Simulation summary

substrate-free ZrO2 film 6 cation layers thick, cut parallel to the (010) plane of the monoclinic P21/c crystal, H2O uptake: 2 per 27 Å² per face / r2SCAN on r2SCAN+rVV10 geometries (remark: the same calculation in r2SCAN+rVV10 missed its lab check) / surface energy per unit area (mean of both faces, relative to the crystal and free H2O at 0 K): -0.2 J m⁻² / adsorption energy per H2O relative to the bare film (negative if favorable): -1.310 eV
slab model of the orthorhombic Pbcn HfO2 (100) surface (free-standing, 6 cation layers), 2 adsorbed H2O per face per 30 Å² surface unit cell, indices based on a 4.9 × 5.7 × 5.2 Å unit cell / r2SCAN+rVV10 (remark: this method missed its lab check) / surface energy per unit area (mean of both faces, relative to the crystal and free H2O at 0 K): 0.0 J m⁻² / adsorption energy per H2O relative to the bare film (negative if favorable): -2.201 eV
unsupported 6-cation-layer (010) slab cleaved from ferroelectric o-Hf0.5Zr0.5O2 (Pca21), polar axis along c, alternating Hf and Zr planes, clean surfaces / r2SCAN on r2SCAN+rVV10 geometries (remark: not checked against measurements) / surface energy per unit area (mean of both faces): 2.0 J m⁻² / total energy relative to the bulk m-phase (P21/c): 596.6 meV per cation / relative energy of the parent bulk polymorph, referenced to bulk monoclinic P21/c: 54.6 meV per cation / magnitude of the vacuum potential step across the slab: 0.00 eV